formula, space group, case, theory, remark, isotropic hyperfine coupling constant of ⁶⁷Zn [MHz], axial component (A∥ − A_iso)/2 of the ⁶⁷Zn hyperfine tensor [MHz]
corundum (Al2O3), -, "(Ge_Al + Zn_Al) complex, charge +1, spin 1/2, about C1 symmetry, nucleus: Zn with 6 O at 1.92 to 2.18 Å, part of the defect, 2.08 Å from the atom with the most spin", PBEsol on HSE06 geometries, the isotropic part lacks core polarization, -28.7, -17.4
InGaZnO4, P2/m, "point defect Rh_Ga, Ga and Zn ordered in rows, charge -1, spin 1/2, about Cs symmetry, nucleus: Zn with 4 O at 1.95 to 1.99 Å, 3.14 Å from the atom with the most spin, mean of 2 alike", r²SCAN on HSE06 geometries, the isotropic part lacks core polarization, -5.27, -0.85